Calculated properties

Q: What does HSE06+D3(BJ) give for an interstitial H defect in the near-interface region of an amorphous HfO2/monolayer MoS2 stack (charge-dependent bonding (+1: 1 Hf + 1 O, -1: 2 Hf), 4.3 Å within a-HfO2 from interface 1) (remark: one site in one model; one charge is only metastable; this method missed its lab check; includes rebonding)?
A: The vertical level above valence band of monolayer MoS2 (charge 0 to +1) is 0.04 eV, the relaxation energy after the vertical transition from charge 0 to +1 is 4.77 eV and the mass-weighted displacement ΔQ between charge states +1 and 0 is 6.4 amu^½ Å.